Simulation summary

DFT-r2SCAN predicts that monoclinic copper germanium sulphide (-3% biaxial strain parallel to (100)) (remark: doubtful: two programs disagree under PBEsol) has a strain energy of 18.45 meV atom⁻¹.